Computed values

KMnO4 (space group #62) / r2SCAN / shear elastic modulus 7.0 GPa / modulus of elasticity 18.8 GPa / transverse contraction ratio 0.35 / mass density 2.79 g/cm^3 / B 20.6 GPa / universal anisotropy index A^U 4.0 [experiment: density 2.703 g/cm³ (293 K)]
Sr3Zn2Al4 (space group #12) / r2SCAN / shear elastic modulus 31.8 GPa / modulus of elasticity 76.1 GPa / transverse contraction ratio 0.20 / mass density 3.59 g/cm^3 / B 41.3 GPa / universal anisotropy index A^U 0.42
Li6VCl8 (space group Fm-3m) / r²SCAN+U / shear elastic modulus 20.4 GPa / modulus of elasticity 50.0 GPa / transverse contraction ratio 0.23 / mass density 2.31 g/cm^3 / B 30.7 GPa / universal anisotropy index A^U 0.09 [experiment: density 2.28 g/cm³ (powder)]
YNbPt6 (space group #123) / r2SCAN / shear elastic modulus 99.6 GPa / modulus of elasticity 260 GPa / transverse contraction ratio 0.30 / mass density 17.1 g/cm^3 / B 221 GPa / universal anisotropy index A^U 0.14
VCoRuPt (space group #47) / r2SCAN / shear elastic modulus 131 GPa / modulus of elasticity 327 GPa / transverse contraction ratio 0.25 / mass density 12.7 g/cm^3 / B 217 GPa / universal anisotropy index A^U 0.81
Cu3SnS4 (space group #215) / r2SCAN / shear elastic modulus 29.4 GPa / modulus of elasticity 78.8 GPa / transverse contraction ratio 0.34 / mass density 4.73 g/cm^3 / B 80.9 GPa / universal anisotropy index A^U 0.99 [experiment: Cu3SnS4 (kuramite, I-42m): density 4.56 g/cm³]
Mg2FeCo3 (space group R-3m) / r2SCAN / shear elastic modulus 66.6 GPa / modulus of elasticity 169 GPa / transverse contraction ratio 0.27 / mass density 5.74 g/cm^3 / B 120 GPa / universal anisotropy index A^U 0.17
NbGa (space group #141) / r2SCAN / shear elastic modulus 77.5 GPa / modulus of elasticity 202 GPa / transverse contraction ratio 0.30 / mass density 8.17 g/cm^3 / B 168 GPa / universal anisotropy index A^U 1.2
Sr2Au3Zn2 (space group #63) / r2SCAN / shear elastic modulus 19.8 GPa / modulus of elasticity 53.7 GPa / transverse contraction ratio 0.36 / mass density 9.19 g/cm^3 / B 62.7 GPa / universal anisotropy index A^U 1.5
Mg2Pd3Cu3 (space group Pmmm) / r2SCAN / shear elastic modulus 54.1 GPa / modulus of elasticity 143 GPa / transverse contraction ratio 0.32 / mass density 8.32 g/cm^3 / B 131 GPa / universal anisotropy index A^U 1.6
C24H30Dy2O18P6 (space group #2) / r²SCAN+rVV10 / shear elastic modulus 9.2 GPa / modulus of elasticity 23.7 GPa / transverse contraction ratio 0.29 / mass density 2.28 g/cm^3 / B 17.5 GPa / universal anisotropy index A^U 2.5
SrPd2Al2 (space group P4/nmm) / r2SCAN / shear elastic modulus 24.1 GPa / modulus of elasticity 66.2 GPa / transverse contraction ratio 0.37 / mass density 5.87 g/cm^3 / B 85.8 GPa / universal anisotropy index A^U 0.70